DFT results

crystal  symmetry  functional  remark  result
orthorhombic palladium monogermanide  -  r2SCAN meta-GGA  -  rms electron velocity at the Fermi level 8.03 10⁵ m/s; Drude plasma frequency for E ∥ a 5.36 eV; b-axis plasma frequency 5.32 eV; plasma frequency along the c axis 4.68 eV
thulium rhodium carbide TmRh3C  Pm-3m  r2SCAN meta-GGA  4f moments left out  magnetic moment 0.0 μB/atom